Computed values

- Cl at the Σ3 (111)[1-10] symmetric tilt grain boundary (coherent twin) in fcc Rh, substituting for Rh, 1.33 solute atoms per nm²: DFT (r2SCAN) minimum Cl–Rh separation 2.35 Å, Q$_{Bader}$ of solute Cl -0.40 e, segregation-induced normal expansion of the grain boundary, relative to the undecorated boundary 0.03 Å